Computed values

compound & symmetry & system & method & nearest-neighbour H–Cd distance, charge state +1 [Å] & H off-site displacement, q = +1 [Å] & nearest-neighbour H–Cd distance, charge state -1 [Å] & H off-site displacement, q = -1 [Å] \\
\hline
zinc-blende cadmium telluride & F-43m & Te-site H & r2SCAN+rVV10 & 1.92 & 1.05 & 1.87 & 1.47 \\